DD-PBE0 on HSE06 geometries run on wurtzite GaN [P63mc], interstitial Pt, charge +1, spin 1/2, about C1 symmetry, nucleus: Ga with 4 N at 1.89 to 2.05 Å and 1 Pt at 2.48 Å, 2.48 Å from the atom with the most spin (remark: the isotropic part lacks core polarization) finished: isotropic hyperfine parameter a(⁶⁹Ga) = -89.0 MHz, dipolar hyperfine coupling T(⁶⁹Ga) (A∥ = A_iso + 2T) = -2.55 MHz